{"formula": "Na3BSe3(101) surface", "sg": "P2_1/c", "xc": "r²SCAN", "surface energy [J/m²]": 0.27}
{"formula": "ScZr4C4O", "sg": "I4/m", "case": "spin-orbit: if heavy", "xc": "phonons alone in r2SCAN, at 300 K", "phonon-limited resistivity at 300 K [μΩ cm]": 18.10, "mean free path of electrons at 300 K in r2SCAN, with any correction for spin-orbit coupling [nm]": 12.9}
{"formula": "TiCuB", "sg": "Cmcm", "xc": "r²SCAN", "net moment [μB per atom]": 0.00}
{"formula": "MgCdZnAs2", "sg": "P3m1", "xc": "HSE", "calculated least direct gap [eV]": 0.91}
{"formula": "CsAgCuVTe4", "sg": "Pna2_1", "case": "temperature: 300", "xc": "r2SCAN+rVV10", "lattice thermal conductivity in its best direction at 300 K by the Boltzmann equation in r2SCAN [W/(m K)]": 0.48, "mean lattice thermal conductivity with one isotope of each element at 300 K by the Boltzmann equation in r2SCAN [W/(m K)]": 0.40, "share of the heat-carrying phonons' scattering that is by four-phonon collisions at 300 K by the Boltzmann equation in r2SCAN [%]": 17.1, "free path beyond which half of the heat is carried at 300 K by the Boltzmann equation in r2SCAN [nm]": 12.9, "lattice thermal conductivity along a at 300 K by the Boltzmann equation in r2SCAN [W/(m K)]": 0.44, "lattice thermal conductivity along b at 300 K by the Boltzmann equation in r2SCAN [W/(m K)]": 0.25}
{"formula": "KAuO2", "sg": "Cmce", "experiment": "KAuO2 (Pmmm): density 7.06 g/cm³ (X-ray powder diffraction)", "xc": "r²SCAN", "density [g/cm³]": 6.75, "energy above competing phases [meV/atom]": -122, "cohesive energy [eV/atom]": 3.41}
{"formula": "Mg2Sb2Te5", "sg": "P-3m1", "xc": "r²SCAN", "net moment [μB per atom]": 0.00}
{"formula": "Sr2LaGe3O9", "sg": "P-3m1", "xc": "r2SCAN+rVV10", "volume [Å³ per atom]": 11.5}
{"formula": "Ra2U2O7", "sg": "Imma", "xc": "r2SCAN+U", "largest atomic moment [μB]": 0.91, "magnetisation [T]": 0.00, "lead of parallel spins over the best other order [meV per magnetic atom]": -3}
{"formula": "La4Ag3AuTe8", "sg": "P1", "xc": "r²SCAN", "volume [Å³ per atom]": 30.3}
{"formula": "Pb2TiVO6", "sg": "I4mm", "xc": "r²SCAN", "shear modulus [GPa]": 46, "Young's modulus [GPa]": 113}
{"formula": "Rb2Au5In8", "sg": "P-3m1", "xc": "r²SCAN", "density [g/cm³]": 8.11, "energy above competing phases [meV/atom]": 34, "cohesive energy [eV/atom]": 2.81, "states at Fermi level [per eV per atom]": 0.32}